Calculated properties

1. amorphous HfO2 with 6.7 OH per nm², surface Hf atom (bonded to 6 O, and to Cl of the adsorbate; 3.1 Å below the adsorbate-free surface's top heavy atom) beside intact adsorbed Si2Cl6, coverage 0.84 per nm²: PBEsol ΔSCF on r2SCAN+rVV10 geometries (remark: its lab check passed, but had no case like this; one small patch, and a learned potential made the glass; its calibration, in a metal, may not carry over; at best metastable, as a reacted form is lower; less sure for a transition metal in a compound) BE(Hf 4f7/2) relative to E_vac of the surface prior to adsorption (single-line experimental calibration) 20.67 eV